Formula	System	Theory	Remark	Result
HCHO* → HCO* + H*, Ru(0001), 3.1 Me-amd nm⁻² precoverage	1.59 nm² cell, Me-amd: N,N'-dimethylacetamidinate	optB88-vdW//rev-vdW-DF2	the same calculation in rev-vdW-DF2 missed its lab check on clean surfaces' barriers	ETS − EIS, with the adsorbed reactant as initial state 0.07 eV
the reaction (CH3)2NNH2* → CH3N(CH2)NH2* + H* on Ir(111) precovered with 7.8 NH per nm²	1.03 nm² cell	rev-vdW-DF2	this method missed its lab check on clean surfaces' barriers; the layer has a lower arrangement that the search missed	ETS − EIS, with the adsorbed reactant as initial state 1.43 eV; transition-state energy referenced to the vapor-phase reactant 0.66 eV